Computed values

Compound; Space group; System; Theory; Result
CaF2-type NiSi2; -; -3% [001] uniaxial strain; PET-OMAD-S (machine-learned potential); "strain-induced change in total energy 4.702 meV atom⁻¹; σ (uniaxial, tension positive) -3.832 GPa"
BaH2GeO4; I-42d; under 6 GPa pressure; HSE06@PBE; calculated band gap 6.42 eV
MoWS2Te2; -; nanosheet, in-plane εxx = εyy = +1.2%; DFT (PBEsol); "hole effective mass (harmonic mean over directions) 0.528 m_e; strain-induced change in total energy 3.329 meV atom⁻¹; mean normal membrane stress (tension positive) 1.512 N/m"
InCu2Ag; F-43m; under 8 GPa pressure; WC; calculated band gap 0.00 eV